Within r2SCAN molecular dynamics, the recoil ejection of SiH2 from the surface of dimerized Si(100) (2×1) precovered with one H per dimer atom and loaded with an additional 0.8 HCl per nm² (one run with SiH2 recoiling as a unit at an initial 6.438 eV along the outward normal, bound to the surface by 2 Si–Si bonds, its Si starting 1.78 Å below the uppermost atom, 1.18 nm² supercell at 0 K) is found to have an outward normal displacement Δz of SiH2 at 220.36 fs of 3.51 Å.